Compound & Symmetry & Functional & Result \\
\hline
rhombohedral Ca$_2$Au$_{17}$ & R-3m & r2SCAN & field gradient Vzz (Ca) 1.00 ×10²¹ V/m²; field gradient's asymmetry (Ca) 0.00; quadrupole coupling size (Ca) 0.990 MHz; highest NQR line (Ca) 0.212 MHz \\
tetragonal CrNi$_9$Sn$_2$ & P4/mmm & r2SCAN & field gradient Vzz (Cr) 1.09 ×10²¹ V/m²; field gradient's asymmetry (Cr) 0.00; quadrupole coupling size (Cr) 3.95 MHz; highest NQR line (Cr) 1.98 MHz; field gradient Vzz (Sn) 0.67 ×10²¹ V/m²; field gradient's asymmetry (Sn) 0.00 \\